First-principles data

Calculations on Br$_{O}$ in monoclinic hafnium oxide (No. 14) (on the O site with 3 Hf neighbours at a mean 2.08 Å, net spin 0 μB at charge +1 and 1 μB at charge 0) with DD-r2SCAN (remark: from an extrapolated curve; such values missed their lab check) yield a Franck–Condon shift d$_{FC}$ in charge state 0, from the geometry of charge state +1 of 0.78 eV and an electron–phonon coupling strength (Huang–Rhys factor) in charge state 0, from the geometry of charge state +1 of 20.